Calculated properties

formula & symmetry & case & theory & remark & result \\
\hline
CoZrLiSi & #216 & - & r²SCAN & - & directionally averaged hole effective mass (harmonic mean) 1.150 m0; G$_{VRH}$ 91.59 GPa; Hill-averaged Young's modulus 228.8 GPa; C$_{11}$ 262.7 GPa; C$_{12}$ 96.70 GPa \\
C$_{8}$H$_{12}$ & #15 & at 2 GPa & HSE06+D3(BJ) & - & calculated band-gap energy 7.32 eV \\
CsCl-type RuHf & - & +3% uniaxial strain along [111], other dimensions held & r²SCAN & - & average nearest-neighbor distance 2.802 angstrom; shortest center-to-vertex distance in the Hf coordination polyhedron 2.802 angstrom; longest center-to-vertex distance in the Hf coordination polyhedron 2.877 angstrom \\
Al$_{3}$Pd$_{2}$U & #191 & - & HSE06 & not the ground state; doubtful: it includes the strain energy of another functional's geometry & enthalpy of formation -0.89 eV atom⁻¹ \\
W$_{3}$Ta$_{5}$ & #155 & +1% uniaxial strain along [0001] & EAM (force field) & - & atomic volume 17.5 Å3/atom \\
GeH$_{3}$Cl & #36 & -1% biaxial strain in the (001) plane & r²SCAN+D3(BJ) & - & electron effective mass 0.55 m0 \\
V$_{3}$CuO$_{8}$ & #12 & - & r²SCAN+D3(BJ) & - & calculated band-gap energy 0.00 eV \\
InAu$_{4}$Sb$_{3}$ & #65 & +0.75% biaxial strain in the (010) plane & r²SCAN & - & atomic volume 23.3 Å3/atom \\
HfZr3Se12 & Cm & +3% uniaxial strain along [010] & r²SCAN+D3(BJ) & - & atomic volume 24.2 Å3/atom \\
ordered Mg$_{0.25}$Cd$_{0.5}$Zn$_{0.25}$S & #111 & on the lattice of MgCd2ZnSe4 & HSEsol & - & calculated band-gap energy 2.32 eV \\
MnFe4Pt3Pd4 & Pmmm & +3% shear strain between [100] and [010] & r²SCAN & not the ground state & density of states within about 0.4 eV of the Fermi energy 0.649 states/eV per atom; DOS spin polarization near E$_{F}$ -50.01 %; maximum local spin moment 3.958 μB \\
WPb$_{3}$O$_{6}$ & #225 & at 6 GPa & LDA & - & calculated band-gap energy 0.00 eV \\